Computed values

scalar-relativistic r²SCAN gives an isolated Si⁰–Lu⁰ atom pair (for the lowest-energy unrestricted determinant found) a 2M_S at R = 1.2 Å of 1, a 2M_S at R = 1.3 Å of 1, a 2M_S at R = 1.4 Å of 1, a 2M_S at R = 1.5 Å of 1, a 2M_S at R = 1.6 Å of 1 and a 2M_S at R = 1.8 Å of 1.

scalar-relativistic ωB97M-V gives an isolated pair of neutral Y and Lu atoms (lowest electronic state found, spin-unrestricted) (remark: unlike r2SCAN's) a 2M_S at R = 1.2 Å of 4, a 2M_S at R = 1.8 Å of 0.00, a 2M_S at R = 2.2 Å of 0.00 and a 2M_S at R = 2.4 Å of 2.